DFT results

PBEsol on HSE06 geometries gives the sodium–sodium complex (Na_Mg–Na_Mg) in MgO (magnesia) (charge 0, spin 1, about D2h symmetry) (remark: HSE06, which gave the structure, may spread the hole too far; not a gapped ground state in this method) a net spin magnetization summed over all Mg sites of -0.03 electrons, a net spin magnetization summed over all Na sites of 0.01 electrons and a net spin magnetization summed over all O sites of 2.02 electrons.